DFT results

Within r²SCAN+rVV10, the Se adatom on freestanding 1L-WSe$_{2}$ (2H, biaxial strain ε = +4%) (remark: not checked against measurements) is found to have a formation energy when neutral (from solid Se) of 1.38 eV, a formation energy when neutral (W-rich) of 2.12 eV and a formation energy when neutral (Se-rich) of 1.38 eV.

Fe_Mo with an adjacent S vacancy in freestanding single-layer 2H-MoS$_{2}$ was studied in r²SCAN+rVV10 (remark: not checked against measurements), where its formation energy when neutral (from bcc Fe, bcc Mo and α-S) equals 5.11 eV.

Within r²SCAN+rVV10, free-standing 2H-WS$_{2}$ ML with Ta at one W site and an H atom adsorbed beside it (remark: the same atoms are lower as another defect; a lower bound, as the guest's own compounds aren't counted; not checked against measurements) is found to have a formation energy when neutral (W-rich, with Ta from bcc Ta and H from H2 gas) of -0.27 eV and a formation energy when neutral (S-rich, with Ta from bcc Ta and H from H2 gas) of -2.82 eV.